Computed values

We ran r²SCAN+rVV10 on trigonal HfZrS3Te (space group P3m1) and found that its theoretical band gap E_g is 0.0 eV. We ran HSE03 on orthorhombic AuTa (space group Pmmn) and found that its theoretical band gap E_g is 0.0 eV. When Ti3P (space group Pm-3n) is calculated with HSE, the theoretical band gap E_g is 0.0 eV. We ran AM05 on hexagonal Ni2Si3 (space group P63/mmc) and found that its theoretical band gap E_g is 0.0 eV. We ran DFT-LDA on trigonal Sn2Co2Si (space group P-3m1) and found that its theoretical band gap E_g is 0.0 eV. We ran DD-RSH-CAM on POFCl2 (space group P21/c) (at 8 GPa) and found that its theoretical band gap E_g is 9.4 eV. We ran HISS on orthorhombic Sn2PtCdO6 (space group Cmmm) (at 1.5 GPa) (remark: doubtful) and found that its theoretical band gap E_g is 1.1 eV. When monoclinic B2In2PAs3 (space group Cm) is calculated with DFT-LDA, the theoretical band gap E_g is 0.0 eV.